## Ga2BaSi2(100) (No. 63), 8.5 Å film
v2-sregTM results
WF: 3.33 eV

## BaLa2O4 (Fd-3m), Hf substituting for La, 1 in 8
DFT (r2SCAN) results
remark: doubtful: it includes the strain energy of another functional's geometry
energy of substitution: 0.83 eV

## Sn2Pb2SSe3 (No. 99), Bi substitutional on Se (site 2 of 3), 1 in 12
mBJ results
remark: doubtful
M_tot per cell: 0.338 Bohr magnetons
highest spin moment of any atom: 0.092 Bohr magnetons

## HfTiSnS6 (R3)
rVV10 results
enthalpy of formation: -1.15 eV/atom